Computed values

Within r²SCAN+rVV10, Ti₂O₃(SO₄) (#15) is found to have a magnetization M of 0.00 Bohr magnetons per atom.
Within r²SCAN, NiInGe (R-3m) is found to have a magnetization M of 0.00 Bohr magnetons per atom.
Cd₂AsSe₄F (#4) was studied in r²SCAN+rVV10, where its magnetization M equals 0.00 Bohr magnetons per atom.
Within r²SCAN, Ba3CaO4 (Amm2) is found to have a ΔHf of -2.77 eV atom⁻¹.
Within r²SCAN, Cr₆Pt (#139) is found to have a mean atomic volume of 13.6 A^3/atom.
SnMoO4 (C2/c) was studied in HSE06, where its theoretical minimum direct energy gap equals 2.85 eV.
Within r²SCAN, Zn₃In₂O₄ (#166) is found to have a density of 6.31 g/cm³, an energy relative to the most stable decomposition products of 17 meV atom⁻¹, an E_coh of 3.70 eV atom⁻¹ and a total DOS at the Fermi energy of 0.08 per eV per atom.
LaW₂As₅ (#123) was studied in r²SCAN+rVV10, where its density equals 9.64 g/cm³, its energy relative to the most stable decomposition products equals 267 meV atom⁻¹, its E_coh equals 4.81 eV atom⁻¹ and its total DOS at the Fermi energy equals 0.61 per eV per atom.
nickel antimonate (#136) was studied in r²SCAN+U, where its ΔHf equals -1.62 eV atom⁻¹.
Sc₄Si (#87) was studied in r²SCAN, where its density equals 3.13 g/cm³, its energy relative to the most stable decomposition products equals 180 meV atom⁻¹, its E_coh equals 4.41 eV atom⁻¹ and its total DOS at the Fermi energy equals 1.12 per eV per atom.
Mg₄Co₈Si₁₆O₃₉(CN)F₉ (#1) was studied in r²SCAN+U+rVV10, where its theoretical band gap equals 3.50 eV.
Within r²SCAN, Zr₂SiN₄ (#115) is found to have a magnetization M of 0.00 Bohr magnetons per atom.
phosphenic fluoride (#4) was studied in r²SCAN+rVV10, where its ΔHf equals -2.36 eV atom⁻¹.
CuAl2-type Zr₂Fe was studied in r²SCAN, where its bulk modulus B0 equals 102 GPa.
Cu2ZnO2 (Pca21) was studied in r²SCAN, where its ΔHf equals -0.90 eV atom⁻¹.
Within r²SCAN, Zr3O2 (Pmn21) is found to have a mean atomic volume of 14.5 A^3/atom.
CuSnP (#62) was studied in r²SCAN+rVV10, where its ΔHf equals -0.04 eV atom⁻¹.
The (110) surface of FeMoF6 (P2/c) was studied in r²SCAN+U, where its surface energy γ equals 0.62 J m-2.
Within r²SCAN+rVV10, Sc2SiSe5 (C2/m) is found to have a mean atomic volume of 24.5 A^3/atom.
Fe₃Pd₂Pt (#65) was studied in r²SCAN, where its magnetization M equals 1.77 Bohr magnetons per atom.
LuAl₃O₆ (#19) was studied in r²SCAN, where its mean atomic volume equals 9.5 A^3/atom.
Within r²SCAN+U, MnGeBO₅ (#2) is found to have a theoretical band gap of 1.80 eV.
CrSi₃ (#69) was studied in r²SCAN, where its magnetization M equals 0.00 Bohr magnetons per atom.
Within r²SCAN+rVV10, sulvanite Cu₃NbTe₄ (#215) is found to have a density of 6.40 g/cm³, an energy relative to the most stable decomposition products of -77 meV atom⁻¹ and an E_coh of 3.98 eV atom⁻¹.
Within r²SCAN+rVV10, AgNiPS4 (Pnma) is found to have a density of 4.01 g/cm³, an energy relative to the most stable decomposition products of 43 meV atom⁻¹ and an E_coh of 3.74 eV atom⁻¹.
wurtzite cobalt(II) oxide (double counting: following, kelvin: 600) was studied in PBEsol+DMFT at 600 K, where its proportion of states on the magnetic ions at the poorer edge of the DMFT band gap, defined as 0 if the gap is absent or set by a broad band equals 0.00 %.
Au₂InSn₂Si₃ (#194) was studied in r²SCAN, where its ΔHf equals 0.18 eV atom⁻¹.
BaYAuTeSe₂ (#63) was studied in HSE06, where its theoretical minimum direct energy gap equals 1.60 eV and its theoretical band gap with SOC equals 1.44 eV.
A (21̄1̄6) slab of CrMoO₃ (#148) was studied in r²SCAN+U, where its surface energy γ equals 2.06 J m-2.
Within the RPA on formation and cohesion (on r²SCAN's orbitals), TiIrSi (#62) (remark: from hcp Ti) is found to have a compound formation energy from RPA total energies of -0.98 eV atom⁻¹.
Within r²SCAN+U, Fe6InRh5O18 (P-31m) is found to have a magnetisation with non-collinear order allowed of 0.00 T and a net magnetic moment per magnetic atom with unconstrained spin directions of 0.00 Bohr magnetons.
Sr₂₇Se₂₀S₆ (#71) was studied in r²SCANh, where its relative mass loss Δm/m0 for the first Se removal step equals 38.2 %.